DFT results

* hydroxylated anatase TiO₂(001) slab with 4.7 terminally bound OH per nm² of surface, F atom (in F2HOTi; bonded to Ti; accepting an H bond from O; one of 2 alike) of the adsorbed product of the step O-TiF3* + H2O → O-TiF2(OH)* + HF (earlier: TiF4 binds at O-H and loses F as HF), at a coverage of 0.78/nm²: PBEsol ΔSCF on r2SCAN+rVV10 geometries (remark: not checked against measurements; the real surface's full reconstruction is left out; the product may have lower forms) F 1s BE shift (reference: F attached to Ti in TiF₄ vapor) -2.80 eV
* H-terminated 4H-SiC(0001) (one H per surface Si), F atom (bonded to Si of the surface; accepting an H bond from F) of reacted F2 (split into F (on Si) and HF (with H from the slab, with no bond to the surface)), at a coverage of 1.02/nm²: PBEsol ΔSCF on r2SCAN+rVV10 geometries (remark: not checked against measurements; other products may be lower) F 1s binding energy shift relative to F bonded to F in gas-phase F₂ -5.51 eV
* clean (110) surface of tungsten, F atom (bonded to H, and to W of the surface) of intact adsorbed HF, at a coverage of 0.88/nm²: r2SCAN ΔSCF on r2SCAN+rVV10 geometries (remark: not checked against measurements; at best metastable, as a reacted form is lower) ΔBE(F 1s) vs. F bonded to H in HF(g) (adsorbate-free surface work function Φ added) -3.19 eV, F 1s BE shift, initial-state part (adsorbate-free surface WF added, reference: F bonded to H in gas-phase HF) 1.57 eV, electronic relaxation part of the work-function-corrected fluorine 1s XPS shift vs. F attached to H in HF vapour (Φ of the adsorbate-free surface added) -4.76 eV
* bare β-Si3N4(0001), F atom (in F2S; bonded to S; F-S 1.57 Å) of reacted SF6 (split into F2S (on N) and 4 × F (on Si)), coverage 0.67 per nm²: r2SCAN ΔSCF on r2SCAN+rVV10 geometries (remark: not checked against measurements; the surface is metastable, as it has a lower form; other products may be lower) F 1s BE shift (reference: F attached to S in SF₆ vapor) -2.01 eV, ΔBE_initial(F 1s) vs. F bonded to S in SF₆(g) 0.02 eV, final-state contribution to the F 1s core-level shift relative to F bonded to S in gas-phase SF₆ -2.03 eV
* pristine NiAl (110) facet, F atom (bonded to Al and Ni of the surface; one of 2 alike) of reacted SF4 (split into S (on Al and Ni), 2 × F (on Al and Ni) and 2 × F (on Al)), at a coverage of 1.08/nm²: r2SCAN ΔSCF on r2SCAN+rVV10 geometries (remark: not checked against measurements; other products may be lower) ΔEB(F 1s) + Φ(adsorbate-free surface), relative to the average over 4 F bonded to S in gaseous SF₄ -4.94 eV, initial-state part of the F 1s shift (relative to F bonded to S in gaseous SF4, a mean over 4 such atoms, after adding the adsorbate-free surface's work function) -1.84 eV, final-state (screening) part of the F 1s shift (relative to F bonded to S in gaseous SF4, a mean over 4 such atoms, after adding the adsorbate-free surface's work function) -3.10 eV
* H-terminated Ge(100)-(2×1) (one H per dimer atom), F atom (in HF, which has no bond to the surface; bonded to H; donating an H bond to F) of reacted F2 (split into HF (with H from the slab, with no bond to the surface) and F (on Ge)), at a coverage of 0.78/nm²: PBEsol ΔSCF on r2SCAN+rVV10 geometries (remark: not checked against measurements; other products may be lower) F 1s binding energy shift relative to F bonded to F in gas-phase F₂ -6.33 eV
* (111)-oriented bixbyite In₂O₃ with a bare surface, F atom (bonded to 2 In of the surface) of reacted HF (split into F (on In) and H (on O)), at a coverage of 0.56/nm²: r2SCAN ΔSCF on r2SCAN+rVV10 geometries (remark: not checked against measurements; other products may be lower) F 1s BE shift (reference: F attached to H in HF vapor) -5.58 eV, ΔBE_initial(F 1s) vs. F bonded to H in HF(g) -1.58 eV, final-state contribution to the F 1s core-level shift relative to F bonded to H in gas-phase HF -4.00 eV
* hydroxyl-terminated hexagonal La₂O₃(0001) with a surface OH density of 10.0 nm⁻², F atom (bonded to La of the surface; accepting 3 H bonds from O) of reacted F2 (split into 2 × F (on La)), at a coverage of 0.83/nm²: r2SCAN ΔSCF on r2SCAN+rVV10 geometries (remark: not checked against measurements; one of several forms of this termination; the surface is metastable, as it has a lower form; other products may be lower; a little less sure, as it converged slowly) F 1s binding energy shift relative to F bonded to F in gas-phase F₂ -10.16 eV, F 1s final-state shift with respect to F bound to F in gas-phase F₂ -2.98 eV
* clean (0001) surface of cobalt, F atom (bonded to 3 Co of the surface) of reacted CF2 (split into CF (on Co) and F (on Co)), at a coverage of 1.19/nm²: RPBE ΔSCF on r2SCAN+rVV10 geometries (remark: not checked against measurements; other products may be lower) ΔBE(F 1s) vs. F bonded to C in CF₂(g) (adsorbate-free surface work function Φ added) -6.82 eV
* (111) face of silicon in which each topmost atom carries one CH₃, F atom (bonded to C of the surface) of reacted F2 (split into CH3F (with CH3 from the slab, with no bond to the surface) and F (on Si)), at a coverage of 0.87/nm²: PBEsol ΔSCF on r2SCAN+rVV10 geometries (remark: not checked against measurements; other products may be lower) F 1s binding energy shift relative to F bonded to F in gas-phase F₂ -5.60 eV
* hydroxylated m-HfO₂(1̄11) slab with 2.3 singly coordinated and 2.3 bridge-bonded OH groups per nm² of surface, F atom (bonded to Si, and to Hf of the surface) of intact adsorbed SiMe3F, at a coverage of 0.76/nm²: HSE06 ΔSCF on r2SCAN+rVV10 geometries (remark: not checked against measurements; at best metastable, as a reacted form is lower) core-level F 1s binding-energy shift (relative to F bonded to Si in gaseous SiMe3F) 0.38 eV
* hydroxylated monoclinic ZrO2(-111), with 4.5 bridging OH per nm², F atom (bonded to S; one of 5 alike) of intact adsorbed SF6, coverage 0.75 per nm²: r2SCAN ΔSCF on r2SCAN+rVV10 geometries (remark: not checked against measurements; less sure, as electrons probably drifted into a level that the hole pulls down) F 1s BE shift (reference: F attached to S in SF₆ vapor) -1.16 eV, final-state contribution to the F 1s core-level shift relative to F bonded to S in gas-phase SF₆ -1.50 eV
* hydrogen-passivated Si₀.₅Ge₀.₅(100)-2×1 surface (one H on each dimer atom), F atom (bonded to Si of the surface; F-surface Si 1.62 Å; one of 2 alike) of reacted ClF3 (split into Cl (on Si) and 3 × F (on Si)), at a coverage of 0.82/nm²: PBEsol ΔSCF on r2SCAN+rVV10 geometries (remark: not checked against measurements; one random arrangement of the alloy; other products may be lower) F 1s binding energy shift with respect to the mean F bonded to Cl in the free ClF₃ molecule (3 atoms) -3.05 eV
* gaseous silicon tetrafluoride (SiF4), F atom (bonded to Si; one of 4 alike), isolated molecule: all-electron r2SCAN ΔSCF on r2SCAN+rVV10 geometries F 1s BE shift (reference: F attached to H in HF vapor) 0.23 eV
* pristine GaN (101̄0) facet, F atom (bonded to 2 Ga of the surface) of reacted NF3 (split into N2 (with N from the slab, on Ga) and 3 × F (on Ga)), at a coverage of 1.01/nm²: r2SCAN ΔSCF on r2SCAN+rVV10 geometries (remark: not checked against measurements; other products may be lower) F 1s BE shift (reference: F attached to N in NF₃ vapor) -4.24 eV, ΔBE_initial(F 1s) vs. F bonded to N in NF₃(g) -1.95 eV, final-state contribution to the F 1s core-level shift relative to F bonded to N in gas-phase NF₃ -2.29 eV
* clean (111) surface of aluminum, F atom (bonded to W; F-W 1.84 Å; one of 2 alike) of intact adsorbed WF6, at a coverage of 0.91/nm²: PBEsol ΔSCF on r2SCAN+rVV10 geometries (remark: not checked against measurements; partly dissociated, with a bond stretched by over 18%; at best metastable, as a reacted form is lower) ΔBE(F 1s) vs. F bonded to W in WF₆(g) (adsorbate-free surface work function Φ added) -4.55 eV